Calculated properties

the reaction cyclo[CH2CH2CH2CH2CH2CH]* → cyclo[CH2CH2CH2CH2CHCH]* + H* on Ir(111) was studied in r²SCAN+rVV10//rev-vdW-DF2 (remark: the same calculation in rev-vdW-DF2 missed its lab check), where its E_a from the adsorbed reactant equals 0.57 eV.